## AlCl3 adsorbed on Al-terminated θ-CuAl2(001) precovered with 15.7 Al per nm², 1.46 nm² cell
rev-vdW-DF2 results
minimum Al-Al bond length between adsorbate and surface: 2.58 angstrom
nearest-neighbour Cl_ads–Al_surf distance: 2.35 angstrom
longest Al–Cl bond in the adsorbed species: 2.34 angstrom

## Al(CH3CH(CH3)O)(N(CH3)2)2 adsorbed on Al-terminated Al3Ti(110)
rev-vdW-DF2 results
minimum Al-Al bond length between adsorbate and surface: 2.69 angstrom
nearest-neighbour Al_ads–Ti_surf distance: 2.78 angstrom
nearest-neighbour O_ads–Al_surf distance: 1.91 angstrom
nearest-neighbour N_ads–Al_surf distance: 2.10 angstrom
longest C-C bond length in the adsorbate: 1.53 angstrom
Al-O bond length of the adsorbed species: 1.88 angstrom

## adsorbed Al(CH3)2Cl on the Al-terminated γ-TiAl(110) surface
rev-vdW-DF2 results
minimum Al-Al bond length between adsorbate and surface: 2.64 angstrom
nearest-neighbour Al_ads–Ti_surf distance: 2.79 angstrom
nearest-neighbour C_ads–Al_surf distance: 2.14 angstrom
nearest-neighbour Cl_ads–Al_surf distance: 2.36 angstrom
longest Al–C bond in the adsorbed species: 2.30 angstrom
Al-Cl bond length of the adsorbed species: 2.41 angstrom

## Al(Me-amd)Cl adsorbed on Al/Sc-terminated Al3Sc(111), Me-amd: N,N'-dimethylacetamidinate
rev-vdW-DF2 results
minimum Al-Al bond length between adsorbate and surface: 2.72 angstrom
nearest-neighbour Al_ads–Sc_surf distance: 2.99 angstrom
nearest-neighbour Cl_ads–Sc_surf distance: 2.69 angstrom
Al-N bond length of the adsorbed species: 1.93 angstrom
longest C–N bond in the adsorbed species: 1.45 angstrom
Al-C bond length of the adsorbed species: 2.34 angstrom

## Al(C2H5)2Cp adsorbed on Al-terminated Al3Ta(110)
rev-vdW-DF2 results
remark: some starts fell apart, so it may be short-lived
minimum Al-Al bond length between adsorbate and surface: 2.79 angstrom
nearest-neighbour C_ads–Al_surf distance: 2.53 angstrom
longest Al–C bond in the adsorbed species: 2.15 angstrom
longest C-C bond length in the adsorbate: 1.54 angstrom

## Al(C2H5)3 adsorbed on Al/Ni-terminated NiAl(110) precovered with 12.8 Al per nm², 0.94 nm² cell
rev-vdW-DF2 results
remark: an adsorbed state may be short-lived
minimum Al-Al bond length between adsorbate and surface: 2.73 angstrom
nearest-neighbour C_ads–Al_surf distance: 2.08 angstrom
longest Al–C bond in the adsorbed species: 2.43 angstrom
C–C bond length in the adsorbate: 1.54 angstrom

## AlH(CH3) adsorbed on the Al-terminated RuAl(100) surface pre-covered by 16.7 O nm⁻², 1.07 nm² cell
rev-vdW-DF2 results
remark: the surface itself rearranges; the layer rearranges into a lower form than its reference; an adsorbed state may be short-lived
minimum Al-Al bond length between adsorbate and surface: 3.15 angstrom
Al-C bond length of the adsorbed species: 1.97 angstrom
longest C–H bond in the adsorbed species: 1.11 angstrom
Al-H bond length of the adsorbed species: 1.59 angstrom

## surface-bound Al(N(CH3)2)2(acac) on CoAl(110) terminated by both aluminum and cobalt atoms, acac: acetylacetonate
rev-vdW-DF2 results
minimum Al-Al bond length between adsorbate and surface: 3.07 angstrom
nearest-neighbour C_ads–Co_surf distance: 2.00 angstrom
nearest-neighbour O_ads–Al_surf distance: 1.90 angstrom
nearest-neighbour C_ads–Al_surf distance: 2.51 angstrom
nearest-neighbour N_ads–Co_surf distance: 2.12 angstrom
longest C-C bond length in the adsorbate: 1.52 angstrom

## AlH3(N(CH3)3) adsorbed on Ir(111) precovered with 11.6 Al per nm², 1.03 nm² cell
rev-vdW-DF2 results
remark: the surface itself rearranges; an adsorbed state may be short-lived; the search may have missed a lower arrangement of the layer
minimum Al-Al bond length between adsorbate and surface: 2.59 angstrom
nearest-neighbour Al_ads–Ir_surf distance: 2.85 angstrom
nearest-neighbour H_ads–Al_surf distance: 1.66 angstrom
Al-N bond length of the adsorbed species: 2.15 angstrom
C-N bond length of the adsorbed species: 1.48 angstrom
longest Al–H bond in the adsorbed species: 1.98 angstrom